First-principles data

Within hybrid DFT (HSE06), Tl11Nb3O12(TeO3) (R3) is found to have a calculated VBM–CBM gap of 3.28 eV.
GaAlS2 (C2/c) was studied in DFT (r2SCAN), where its volume equals 24.3 Å3/atom.
Within DFT (r2SCAN), a CaPrMgFeO$_6$(010) slab (P2$_1$) (remark: may be polar) is found to have a γ$_{surf}$ of 1.52 J/m2.
Within DFT (r2SCAN), Zr$_2$CO (C2/c) is found to have a spread of SC gap Δ(k) over the FS, r2SCAN of 63 %, a clean-limit coherence length (r2SCAN) of 224 nm, a r2SCAN London penetration depth λ$_L$ in the clean limit of 49 nm, a λ⟨ω²⟩ (r2SCAN) of 782 meV² and an ω$_{ln}$ of 30.6 meV.
Within Boltzmann equation in r2SCAN, with Bi's mass set to 121.8, ThCoBi (F-43m) (temperature: 300, mass of: Bi, mass: 121.8) is found to have a relative coherence contribution to the lattice thermal conductivity at 300 K (BTE, r2SCAN, one element's mass changed) of 2.00 %, a four-phonon scattering fraction for heat-carrying modes at 300 K from the Boltzmann transport equation with r2SCAN and an altered atomic mass for one element of 11.0 %, a κ-weighted median phonon MFP at 300 K with mass substitution on one element (Boltzmann transport, r2SCAN meta-GGA) of 25.2 nm, a r2SCAN phonon thermal conductivity in the a direction at 300 K from Boltzmann transport theory with one element's mass artificially altered of 9.37 W/(m K), a κ$_L$ along b at 300 K (r2SCAN, phonon BTE, modified mass for one element) of 9.37 W/(m K) and a κ$_L$ along c at 300 K (r2SCAN BTE, mass of one atomic species changed) of 9.37 W/(m K).
HfAl$_2$ (Fd-3m) was studied in DFT (r2SCAN), where its magnetic moment equals 0.00 μB per atom.
Within DFT (r2SCAN), Pd$_5$CdAs (P4/mmm) is found to have a magnetic moment of 0.00 μB per atom.
Y$_2$NCl$_2$ (P-3m1) was studied in r2SCAN+D4, where its density ρ equals 4.23 g/cc, its energy relative to competing phases equals -24 meV/atom and its N(E$_F$) equals 0.25 per eV per atom.